compound  space group  case  functional  remark  result
monoclinic LaTiFe4Si4  C2/m  under uniaxial strain of -1.5% in the [010] direction  BLYP  doubtful  maximum site-projected spin moment 0.226 Bohr magnetons
CoZnSiO4  Imma  -2% biaxial strain in the (100) plane  DFT (LDA)  -  maximum site-projected spin moment 2.553 Bohr magnetons
gamma-HMnO2  P21/c  16 GPa  DFT-r2SCAN  -  maximum site-projected spin moment 3.610 Bohr magnetons
tetragonal CrNbO4  I-4m2  -0.5% (110) biaxial strain  DFT-PBEsol  doubtful: differences from other cells or methods may come from unequal k-meshes, smearings or other settings  maximum site-projected spin moment 2.313 Bohr magnetons
NiAs-type MnSe  P63/mmc  -1% biaxial strain in the (0001) plane  DFT (LDA)  -  maximum site-projected spin moment 3.869 Bohr magnetons; E(ε) − E(0) 1.264 meV/atom; mean in-plane normal stress in the tension-positive convention -1.159 GPa
orthorhombic Ca3Ru2NiO9  Cmcm  -  PBE+U  -  maximum site-projected spin moment 1.700 Bohr magnetons
triclinic Sr3Ru2CoO9  P-1  -  PBE+U  -  maximum site-projected spin moment 2.760 Bohr magnetons
trigonal CuCoMnF6  P-31c  -  DFT-r2SCAN  -  maximum site-projected spin moment 4.520 Bohr magnetons
orthorhombic HfVTi2O8  Cmm2  +1% biaxial (100) strain at constant perpendicular cell length  LAK  -  maximum site-projected spin moment 0.980 Bohr magnetons
orthorhombic Tl5VF9  Pmc21  -  DFT-r2SCAN  -  maximum site-projected spin moment 0.970 Bohr magnetons
MnNbO3  R3c  -  PBE+U  -  maximum site-projected spin moment 4.570 Bohr magnetons
triclinic PbFeMoO5  P-1  -  DFT-r2SCAN  -  maximum site-projected spin moment 3.580 Bohr magnetons